Calculations on Hg3MgO4 (Pmmm) with DFT-PBEsol yield a formation energy of -0.80 eV per atom.
With DFT-r2SCAN, we obtain for Rb2SCl4IBr (I4mm) a formation energy of -1.10 eV per atom.
With WC, we obtain for Al3Ni2Ru (P-3m1) (remark: doubtful: it includes the strain energy of another functional's geometry) a formation energy of -0.67 eV per atom.
With rVV10, we obtain for Tl3Pd2 (P-3m1) a formation energy of -0.10 eV per atom.
With DFT (LDA), we obtain for HfWS4 (P-6m2) (remark: doubtful: it includes the strain energy of another functional's geometry) a formation energy of -1.18 eV per atom.
With LAK, we obtain for In2Ag2SeTe3 (C2) (remark: doubtful: it includes the strain energy of another functional's geometry) a formation energy of -0.46 eV per atom.
With DFT-PBEsol, we obtain for Mg7S2Se3Te2 (R3m) a formation energy of -1.13 eV per atom.
Calculations on Cu2SrSiSSe3 (P1) with DFT-r2SCAN yield a formation energy of -0.91 eV per atom.
With PET-MAD-S 1.6 (machine-learned potential), we obtain for Bi2In2PdAg (F222) a formation energy of -0.10 eV per atom.
With BLYP, we obtain for CaAu2Al (P63/mmc) a formation energy of -0.82 eV per atom.
With PET-OMAD-S (machine-learned potential), we obtain for Zn3Pt (Pmm2) a formation energy of -0.35 eV per atom.
With GAM, we obtain for CsSbSTe (R3m) a formation energy of -0.45 eV per atom.
Calculations on Mo3VTa2 (P4/mmm) with DFT-r2SCAN yield a formation energy of -0.15 eV per atom.
With SevenNet-0 (machine-learned potential), we obtain for AlZr2N (R-3m) a formation energy of -1.09 eV per atom.
With MACE-MPA-0 (machine-learned potential), we obtain for AlLa3S (Pm-3m) a formation energy of -0.78 eV per atom.
Calculations on Ba2Sb (I4/mmm) with DFT-HSE06 yield a formation energy of -1.02 eV per atom.